Calculated properties

r²SCAN+rVV10 gives wurtzite-type Ga0.75Sc0.25N with yttrium substituted on 16.7% of the cation sites (0 GPa, Ga28Sc12Y8N48 quasirandom supercell, single configuration) a mean Born effective charge of Ga (perpendicular to c) of 2.74 e, a mean Born effective charge of Ga (along c) of 2.79 e, a mean Born effective charge of Y (perpendicular to c) of 3.23 e, a mean Born effective charge of Y (along c) of 3.48 e, a mean Born effective charge of Sc (perpendicular to c) of 3.04 e and a mean Born effective charge of Sc (along c) of 3.37 e.